[r²SCAN+rVV10] bilayer MoS2 (0° twist, sliding from AbA BcB to AbA CaC), at +4% biaxial strain, sites lettered from the bottom, anions in capitals (remark: not checked against measurements): strained lattice constant a (fixed at the isolated layer's value at this strain) = 3.298 Å, change in the electrostatic potential rise from the vacuum below to the vacuum above = 132.2 mV, 2D ferroelectric polarization (half the magnitude of the out-of-plane dipole change per area on switching) = 0.585 pC/m, layer-layer binding energy = 20.63 meV/Å², energy barrier for interlayer sliding = 16.93 meV per unit cell, area-normalised energy barrier to interlayer sliding = 1.797 meV/Å²